{"formula": "(101) face of α-cristobalite (SiO2) bearing 4.9 single silanols (≡Si–OH) per square nanometre", "case": "reaction O-Si(NMe2)3* + NH3 → O-Si(NH2)(NMe2)2* + HNMe2 (co-reactant's ligand exchange; following O-H* + Si(NMe2)4 → O-Si(NMe2)3* + HNMe2; the grafted Si is bonded to one O of the surface), simulation cell of area 1.63 nm²", "xc": "transition-state theory on rev-vdW-DF2//r2SCAN+rVV10", "remark": "r2SCAN+rVV10 missed its lab check on barriers; a higher saddle may lie on the way", "log10 of the rate constant of crossing the barrier in s⁻¹ (from the adsorbed state, 300 °C)": -2.5, "log10 of the rate constant of crossing the barrier in s⁻¹ (from the adsorbed state, 400 °C)": -0.6}
{"formula": "β-Si3N4(0001) surface with 6.0 NH2/nm² and 6.0 NH/nm²", "case": "reaction B-N-H* + SiH2Cl2 → B-N-SiH2Cl* + HCl (next cycle's ligand exchange; following N-H* + BCl3 → N-BCl2* + HCl and then N-BCl2* + NH3 → N-BCl(NH2)* + HCl and then N-BCl(NH2)* + NH3 → N-B(NH2)2* + HCl; the grafted B is bonded to one NH of the surface), simulation cell of area 1.50 nm²", "xc": "transition-state theory on r2SCAN+rVV10", "remark": "this method missed its lab check on barriers; the products lie above the transition state", "log10 of the rate constant of crossing the barrier in s⁻¹ (from the adsorbed state, 300 °C)": 8.6, "log10 of the rate constant of crossing the barrier in s⁻¹ (from the adsorbed state, 400 °C)": 9.2}
{"formula": "bare W(110) facet", "case": "reaction Co(C5H5)(CO)* → Co(C5H5)* + CO* (further dissociation; following CoCp(CO)2 → Co(C5H5)(CO)* + CO*; the grafted Co is bonded to four W of the surface), surface supercell of 1.13 nm²", "xc": "transition-state theory on rev-vdW-DF2//r2SCAN+rVV10", "remark": "not checked against measurements; its electronic state is in doubt", "log10 of the rate constant of crossing the barrier in s⁻¹ (100 °C)": 7.0, "log10 of the rate constant of crossing the barrier in s⁻¹ (200 °C)": 8.3, "log10 of the rate constant of crossing the barrier in s⁻¹ (300 °C)": 9.2, "log10 of the rate constant of crossing the barrier in s⁻¹ (400 °C)": 9.8}
{"formula": "bare Ni(111)", "case": "reaction Ti(NMe2)4 → Ti(NMe2)3* + NMe2* (dissociative adsorption), 0.83 nm² cell", "xc": "transition-state theory on rev-vdW-DF2//r2SCAN+rVV10", "remark": "r2SCAN+rVV10 missed its lab check on barriers; crowded by its periodic images", "log10 of the rate constant of crossing the barrier in s⁻¹ (from the adsorbed state, 100 °C)": 6.6, "log10 of the rate constant of crossing the barrier in s⁻¹ (from the adsorbed state, 200 °C)": 8.0, "log10 of the rate constant of crossing the barrier in s⁻¹ (from the adsorbed state, 300 °C)": 8.9, "log10 of the rate constant of crossing the barrier in s⁻¹ (from the adsorbed state, 400 °C)": 9.5}
{"formula": "Si(100)-(2×1), with one F on each dimer atom", "case": "etch step (*Si)2(*SiF)SnF + HF(g) → (*Si)2SnF2 + *SiHF (HF breaking the Sn-Si dimer bond; Sn in place of the reacting Si atom), 1.18 nm² cell", "xc": "transition-state theory on rev-vdW-DF2//r2SCAN+rVV10", "remark": "r2SCAN+rVV10 missed its lab check on barriers", "log10 of the rate constant of crossing the barrier in s⁻¹ (from the adsorbed state, 25 °C)": -8.3, "log10 of the rate constant of crossing the barrier in s⁻¹ (from the adsorbed state, 250 °C)": 0.9, "log10 of the rate constant of crossing the barrier in s⁻¹ (from the adsorbed state, 600 °C)": 5.8}
{"formula": "Ge(100)-2×1 covered by OH and H (one each per dimer), same-side OH arrangement along the dimer row", "case": "reaction O-H* + AlMe3 → O-AlMe2* + CH4 (first ligand exchange), surface supercell of 1.28 nm²", "xc": "transition-state theory on r2SCAN+rVV10", "remark": "this method missed its lab check on barriers", "log10 of the rate constant of crossing the barrier in s⁻¹ (from the adsorbed state, 100 °C)": 3.1, "log10 of the rate constant of crossing the barrier in s⁻¹ (from the adsorbed state, 200 °C)": 5.2, "log10 of the rate constant of crossing the barrier in s⁻¹ (from the adsorbed state, 300 °C)": 6.6, "log10 of the rate constant of crossing the barrier in s⁻¹ (from the adsorbed state, 400 °C)": 7.5}
{"formula": "OH-covered wurtzite ZnO(0001) with 5.6 bridging OH groups per nm²", "case": "reaction O-H* + InMe2(dmp) → O-InMe(dmp)* + CH4 (first ligand exchange; dmp = 3-dimethylaminopropyl), surface supercell of 1.08 nm²", "xc": "transition-state theory on RPBE//r2SCAN+rVV10", "remark": "r2SCAN+rVV10 missed its lab check on barriers; the polar slab has an unscreened field", "log10 of the rate constant of crossing the barrier in s⁻¹ (from an intermediate, 100 °C)": 0.2, "log10 of the rate constant of crossing the barrier in s⁻¹ (from an intermediate, 200 °C)": 2.9, "log10 of the rate constant of crossing the barrier in s⁻¹ (from an intermediate, 300 °C)": 4.6, "log10 of the rate constant of crossing the barrier in s⁻¹ (from an intermediate, 400 °C)": 5.9}
{"formula": "hydroxylated monoclinic HfO2(-111), with 2.3 terminal OH and 2.3 bridging OH per nm²", "case": "reaction O-H* + AsCl3 → O-AsCl2* + HCl (first ligand exchange), 1.31 nm² cell", "xc": "transition-state theory on r2SCAN+rVV10", "remark": "this method missed its lab check on barriers; the products lie above the transition state; the reference surface relaxed to a lower form; the surface rearranged as it relaxed", "log10 of the rate constant of crossing the barrier in s⁻¹ (from the adsorbed state, 100 °C)": 7.5, "log10 of the rate constant of crossing the barrier in s⁻¹ (from the adsorbed state, 200 °C)": 8.6, "log10 of the rate constant of crossing the barrier in s⁻¹ (from the adsorbed state, 300 °C)": 9.2, "log10 of the rate constant of crossing the barrier in s⁻¹ (from the adsorbed state, 400 °C)": 9.7}
{"formula": "hydroxylated α-Al2O3(0001) (15.3 bridging OH nm⁻²)", "case": "reaction O-H* + O-La(OH)2* → (O)2La(OH)* + H2O (condensation; following O-H* + LaCp3 → O-La(C5H5)2* + CpH and then O-La(C5H5)2* + H2O → O-La(C5H5)(OH)* + CpH and then O-La(C5H5)(OH)* + H2O → O-La(OH)2* + CpH; the grafted La is bonded to one O and two OH of the surface), simulation cell of area 1.37 nm²", "xc": "transition-state theory on HSE06-D3(BJ)//r2SCAN+rVV10", "remark": "not checked against measurements; the products lie above the transition state", "log10 of the rate constant of crossing the barrier in s⁻¹ (100 °C)": 5.0, "log10 of the rate constant of crossing the barrier in s⁻¹ (200 °C)": 6.6, "log10 of the rate constant of crossing the barrier in s⁻¹ (300 °C)": 7.6, "log10 of the rate constant of crossing the barrier in s⁻¹ (400 °C)": 8.3}
{"formula": "4H-SiC(0001) with single-bilayer steps and hydrogen passivation everywhere but the reaction site", "case": "reaction CH3* + H* → CH2* + H2(g) (elimination from an adsorbed fragment; the group's H leaves with the other site's H) at two neighbouring atoms of a step's edge (C-CH3 and C-H), surface supercell of 2.62 nm²", "xc": "transition-state theory on HSE06-D3(BJ)//r2SCAN+rVV10 with a ωB97M-V cluster correction", "remark": "not checked against measurements; a lower path may exist; the saddle may be that of another motion", "log10 of the rate constant of crossing the barrier in s⁻¹ (1100 °C)": -0.3, "log10 of the rate constant of crossing the barrier in s⁻¹ (1350 °C)": 2.2, "log10 of the rate constant of crossing the barrier in s⁻¹ (1600 °C)": 4.1}
{"formula": "fluorinated bixbyite In2O3(111), with 3.4 F per nm²", "case": "ligand transfer F* + Zn(CH3)2 → CH3* + ZnF(CH3), which hands CH3 to a top In atom (originally bonded to 3 O and 3 F), 1.78 nm² cell", "xc": "transition-state theory on rev-vdW-DF2//r2SCAN+rVV10", "remark": "r2SCAN+rVV10 missed its lab check on barriers; a higher saddle may lie on the way; the barrier may be largely the molecule's release from another site; the products lie above the transition state; the reagent may bind far more strongly at the surface's O", "log10 of the rate constant of crossing the barrier in s⁻¹ (from the adsorbed state, 150 °C)": 0.7, "log10 of the rate constant of crossing the barrier in s⁻¹ (from the adsorbed state, 250 °C)": 3.0, "log10 of the rate constant of crossing the barrier in s⁻¹ (from the adsorbed state, 350 °C)": 4.5}
{"formula": "(10-10) face of AlN with all outermost Al singly OH-terminated and all outermost N singly H-terminated", "case": "reaction O-H* + TiCl4 → O-TiCl3* + HCl (first ligand exchange), simulation cell of area 0.93 nm²", "xc": "transition-state theory on r2SCAN+rVV10", "remark": "this method missed its lab check on barriers; a higher saddle may lie on the way; other bonds change too", "log10 of the rate constant of crossing the barrier in s⁻¹ (from the adsorbed state, 100 °C)": 0.1, "log10 of the rate constant of crossing the barrier in s⁻¹ (from the adsorbed state, 200 °C)": 2.7, "log10 of the rate constant of crossing the barrier in s⁻¹ (from the adsorbed state, 300 °C)": 4.4, "log10 of the rate constant of crossing the barrier in s⁻¹ (from the adsorbed state, 400 °C)": 5.6}
{"formula": "otherwise clean Si(001)-2×1 with a top layer of Ge", "case": "reaction AsH* → As* + H* (decomposition of an adsorbed fragment; the group's H moves to a surface Ge atom that is bonded to its site) bridging neighbouring atoms of two dimers in one row (Ge and Ge), simulation cell of area 2.36 nm²", "xc": "transition-state theory on r2SCAN+rVV10", "remark": "this method missed its lab check on barriers", "log10 of the rate constant of crossing the barrier in s⁻¹ (400 °C)": 6.0, "log10 of the rate constant of crossing the barrier in s⁻¹ (600 °C)": 7.5, "log10 of the rate constant of crossing the barrier in s⁻¹ (800 °C)": 8.5, "log10 of the rate constant of crossing the barrier in s⁻¹ (1000 °C)": 9.2}
{"formula": "TiN(100) surface, no adsorbates or surface termination groups", "case": "reaction BCl3 → BCl2* + Cl* (dissociative adsorption), surface supercell of 1.16 nm²", "xc": "transition-state theory on r2SCAN+rVV10", "remark": "this method missed its lab check on barriers", "log10 of the rate constant of crossing the barrier in s⁻¹ (from the adsorbed state, 100 °C)": 11.1, "log10 of the rate constant of crossing the barrier in s⁻¹ (from the adsorbed state, 200 °C)": 11.5, "log10 of the rate constant of crossing the barrier in s⁻¹ (from the adsorbed state, 300 °C)": 11.8, "log10 of the rate constant of crossing the barrier in s⁻¹ (from the adsorbed state, 400 °C)": 11.9}
{"formula": "bare Cu(111) facet", "case": "reaction Ni(CO)4 → Ni(CO)3* + CO* (dissociative adsorption), surface supercell of 0.88 nm²", "xc": "transition-state theory on r2SCAN+rVV10", "remark": "this method missed its lab check on barriers", "log10 of the rate constant of crossing the barrier in s⁻¹ (from the adsorbed state, 100 °C)": 11.8, "log10 of the rate constant of crossing the barrier in s⁻¹ (from the adsorbed state, 200 °C)": 12.0, "log10 of the rate constant of crossing the barrier in s⁻¹ (from the adsorbed state, 300 °C)": 12.1, "log10 of the rate constant of crossing the barrier in s⁻¹ (from the adsorbed state, 400 °C)": 12.2}
{"formula": "otherwise clean (110)-oriented InAs surface", "case": "reaction C2H5* + H* → C2H6(g) (recombinative desorption) at two top atoms that face each other across a trough (In-C2H5 and As-H), surface supercell of 1.57 nm²", "xc": "transition-state theory on RPBE//r2SCAN+rVV10", "remark": "r2SCAN+rVV10 missed its lab check on barriers", "log10 of the rate constant of crossing the barrier in s⁻¹ (400 °C)": 5.6, "log10 of the rate constant of crossing the barrier in s⁻¹ (550 °C)": 6.9, "log10 of the rate constant of crossing the barrier in s⁻¹ (700 °C)": 7.7}